DFT results

Task: estimate the r²SCAN+rVV10 result for the (11-20) surface of TiCrAlC (P-6m2) (4.4 Å film).
Answer: surface energy γ 2.68 J m⁻²

Q: What does PET-MAD-S 1.6 (machine-learned potential) give for the Sr4In2Ga(10-11) surface (R-3m) (14.3 Å film)?
A: The surface energy γ is 0.69 J m⁻².

Q: What does MACE-MPA-0 (machine-learned potential) give for the Cu2InAlS2Se2(100) surface (C2) (8.3 Å film)?
A: The surface energy γ is 0.78 J m⁻².

Q: What does GGA-PBEsol give for the (100) surface of BaGaAl (P4/nmm) (4.4 Å film)?
A: The surface energy γ is 0.77 J m⁻².